NEt3 adsorbed on amorphous SiO2 with 2.1 OSiMe3 and 2.1 OH per nm², coverage 0.69 per nm², intact by r2SCAN+rVV10 (remark: one small patch, and a learned potential made the glass; the surface is metastable, as it has a lower form) -> deformation energy of the surface 0.02 eV, deformation energy of the adsorbate 0.00 eV, interaction energy of the deformed adsorbate and surface -0.59 eV, nonlocal dispersion term of the adsorption energy -0.40 eV
OsAl (Pm-3m), boron trapped by the osmium vacancy, B coordinated by 7 Os and 1 Al, one Al displaced from its lattice site onto the Os sublattice by r2SCAN -> Bader charge of B -0.08 e, Bader volume of B 8.1 Å³
H-passivated Ge(100)-2×1 surface made up of H–Ge–Ge–H dimers, band of the bend of GeH bonded to three Ge (4 modes per cell) at the reacting site after the step Ge-H* + MoO2Cl2 → Ge-MoO2Cl* + HCl, 1.3 nm² supercell by PBEsol (remark: not checked against measurements; the product may have lower forms) -> infrared intensity (per cell, field normal to the surface) 0.5 km/mol
Co substituting for Al at the (101)[010] symmetric tilt grain boundary in θ-CuAl2, one solute atom per 0.92 nm² by RPBE (remark: not checked against measurements; a lower structure of the clean boundary exists) -> Rice-Wang change in the work of separation per solute atom (negative if embrittling) (solute at its most stable site on either fracture surface) 0.74 eV